gas-phase H⁺ formation via e⁻ + InH → In + H⁺ + 2e⁻ by r2SCAN-D4//ωB97X-D3(BJ) (remark: not checked against measurements) → thermochemical onset at 0 K 16.02 eV